Q: What does DFT (PBEsol) give for MnFe6Co [I4/mmm]?
A: The near-Fermi-level density of states (DOS, window half-width ≈ 0.4 eV) is 1.057 states/eV per atom, the electron spin polarization in an energy window around E_F is 32.39 % and the highest spin moment of any atom is 2.234 μB.

Q: What does OFR2 give for substitutional Cl on the O site in ZrTi2PdO [I4/mcm] (1/6 substitution)?
A: The near-Fermi-level density of states (DOS, window half-width ≈ 0.4 eV) is 0.838 states/eV per atom.

Task: estimate the r2SCAN+SOC result for neutral antisite Zn on the In sublattice in Au2Zn2In [I4/mmm] (25 atoms/cell).
Answer: near-Fermi-level density of states (DOS, window half-width ≈ 0.4 eV) 0.318 states/eV per atom

Task: estimate the HSE06 hybrid DFT result for substitutional Pb on the In site (next to 9 In) in CoIn8 [P31m] (1/24 substitution).
Answer: near-Fermi-level density of states (DOS, window half-width ≈ 0.4 eV) 0.353 states/eV per atom

Q: What does rev-vdW-DF2 give for Hf2ZrC2 [R-3m]?
A: The near-Fermi-level density of states (DOS, window half-width ≈ 0.4 eV) is 0.471 states/eV per atom.

Q: What does WC give for substitutional Sb on the Ge site in Ti4Co7Ge6 [Im-3m] (dopant: Sb, 8.33%)?
A: The near-Fermi-level density of states (DOS, window half-width ≈ 0.4 eV) is 0.806 states/eV per atom.

Q: What does OFR2 give for the neutral Ru self-interstitial in RuNiAl12 [Amm2] (28 atoms/cell)?
A: The near-Fermi-level density of states (DOS, window half-width ≈ 0.4 eV) is 0.380 states/eV per atom.

Q: What does rVV10 give for substitutional Pd on the Se site (site 3 of 3) in HfSe3 [P2_1/m] (1/24 substitution)?
A: The near-Fermi-level density of states (DOS, window half-width ≈ 0.4 eV) is 0.178 states/eV per atom.

Task: estimate the r2SCAN meta-GGA result for Ba2CaRuO6 [I4/m] (remark: not the ground state).
Answer: near-Fermi-level density of states (DOS, window half-width ≈ 0.4 eV) 0.339 states/eV per atom, electron spin polarization in an energy window around E_F 97.12 % and highest spin moment of any atom 1.399 μB

Q: What does DFT (PBEsol) give for MoNi2Si3 [R3m]?
A: The near-Fermi-level density of states (DOS, window half-width ≈ 0.4 eV) is 0.474 states/eV per atom.

Task: estimate the HSE06 hybrid DFT result for Mo2RhCo [P4/mmm].
Answer: near-Fermi-level density of states (DOS, window half-width ≈ 0.4 eV) 0.431 states/eV per atom

Q: What does DFT (PBEsol) give for neutral antisite Al on the Pt sublattice in YPtZnAl2 [I4mm] (25 atoms/cell)?
A: The near-Fermi-level density of states (DOS, window half-width ≈ 0.4 eV) is 0.437 states/eV per atom.

Task: estimate the DFT (PBEsol) result for Ga substituting for Cr in rock-salt CrN [Fm-3m] (1 in 16) (remark: not the ground state).
Answer: near-Fermi-level density of states (DOS, window half-width ≈ 0.4 eV) 0.914 states/eV per atom, electron spin polarization in an energy window around E_F 51.92 % and highest spin moment of any atom 1.817 μB

Q: What does DFT (PBEsol) give for a neutral C interstitial in Ta6Mo5Co [Immm] (24-atom cell)?
A: The near-Fermi-level density of states (DOS, window half-width ≈ 0.4 eV) is 0.619 states/eV per atom.

Task: estimate the r2SCAN meta-GGA result for LaIrSb [P31m].
Answer: near-Fermi-level density of states (DOS, window half-width ≈ 0.4 eV) 0.518 states/eV per atom

Task: estimate the WC result for RuPdP [F-43m].
Answer: near-Fermi-level density of states (DOS, window half-width ≈ 0.4 eV) 0.456 states/eV per atom

Q: What does r2SCAN meta-GGA give for Ir2Zn2Ga [P4/mbm]?
A: The near-Fermi-level density of states (DOS, window half-width ≈ 0.4 eV) is 0.263 states/eV per atom.

Q: What does BLYP give for ZrNbCo4 [F-43m]?
A: The near-Fermi-level density of states (DOS, window half-width ≈ 0.4 eV) is 1.356 states/eV per atom.

Task: estimate the r2SCAN+SOC result for HfTaB4 [P6/mmm].
Answer: near-Fermi-level density of states (DOS, window half-width ≈ 0.4 eV) 0.223 states/eV per atom

Task: estimate the DFT (PBEsol) result for a neutral La vacancy (next to 2 S, 1 Sb and 3 Se) in La4SbSe2S [Imma] (32-atom cell).
Answer: near-Fermi-level density of states (DOS, window half-width ≈ 0.4 eV) 0.466 states/eV per atom

Q: What does rev-vdW-DF2 give for substitutional Ge on the Bi site (next to 6 Hf) in ordered Hf1.5Ti0.5BiP [P3m1] (1/8 substitution)?
A: The near-Fermi-level density of states (DOS, window half-width ≈ 0.4 eV) is 0.439 states/eV per atom.

Q: What does r2SCAN+SOC give for neutral antisite P on the As sublattice (site 2 of 3) in Nb3As2P [Imm2] (36 atoms/cell)?
A: The near-Fermi-level density of states (DOS, window half-width ≈ 0.4 eV) is 0.244 states/eV per atom.

Q: What does optB88-vdW give for Bi substituting for Se (site 7 of 7) in TaSn3SSe7 [Pm] (7.14% Bi)?
A: The near-Fermi-level density of states (DOS, window half-width ≈ 0.4 eV) is 0.225 states/eV per atom.

Q: What does r2SCAN meta-GGA give for neutral antisite Sn on the Pd sublattice in Pd2CuSn [P4/mmm] (32 atoms/cell)?
A: The near-Fermi-level density of states (DOS, window half-width ≈ 0.4 eV) is 0.415 states/eV per atom.

Task: estimate the SG4 result for Sc5GeSe2S3 [C2/m].
Answer: near-Fermi-level density of states (DOS, window half-width ≈ 0.4 eV) 0.234 states/eV per atom

Task: estimate the r2SCAN+D3(BJ)-ATM result for Sc6Te5BrS6 [C2/m] (short dopant–dopant distance).
Answer: near-Fermi-level density of states (DOS, window half-width ≈ 0.4 eV) 0.248 states/eV per atom

Q: What does HSE06 hybrid DFT give for La2BiS [R-3m]?
A: The near-Fermi-level density of states (DOS, window half-width ≈ 0.4 eV) is 0.376 states/eV per atom.

Task: estimate the DFT-LDA result for CaCuO2 [P4/mmm].
Answer: near-Fermi-level density of states (DOS, window half-width ≈ 0.4 eV) 0.206 states/eV per atom

Task: estimate the DFT (PBEsol) result for neutral antisite vanadium on the Hf sublattice (site 1 of 2) in Hf4VC5 [I4/mmm] (50 atoms/cell).
Answer: near-Fermi-level density of states (DOS, window half-width ≈ 0.4 eV) 0.264 states/eV per atom

Task: estimate the r2SCAN meta-GGA result for a neutral As monovacancy (site 2 of 3) in Ga4AlN2As3 [R3m] (30 atoms/cell).
Answer: near-Fermi-level density of states (DOS, window half-width ≈ 0.4 eV) 0.145 states/eV per atom

Task: estimate the DFT-LDA result for substitutional Ag on the Pt site (next to 8 Cu and 4 Pt) in Pt5PdCu6 [P2/m] (1/10 substitution).
Answer: near-Fermi-level density of states (DOS, window half-width ≈ 0.4 eV) 0.915 states/eV per atom

Q: What does SOGGA11 give for neutral antisite Y on the Mg sublattice in MgY2Pd3Al4 [P-4m2] (40 atoms/cell)?
A: The near-Fermi-level density of states (DOS, window half-width ≈ 0.4 eV) is 0.580 states/eV per atom.